Simulation summary

## HfNI, neutral N vacancy in a sheet, under -2% of biaxial strain in its plane, 24-atom cell
revPBE results
remark: doubtful
vacuum work function: 3.55 eV

## SnSi4 (tin silicide) (Cm, monoclinic), neutral Si monovacancy (V(Si)) (site 5 of 8), supercell size: 30 atoms, chemical potential limit: Si-rich
PBEsol results
remark: doubtful
E_form: 2.97 eV

## CdHgBeTe3 (cadmium mercury beryllium telluride) (P3m1, trigonal), (11-20) surface plane, 6.7 Å thick
HSE06@PBE results
VBM depth below vacuum: 5.66 eV

## Li-Mg-Sn compound LiMg2Sn (Cm, monoclinic), (010) surface plane, 5.0 Å thick
LDA results
calculated electronic band gap: 0.00 eV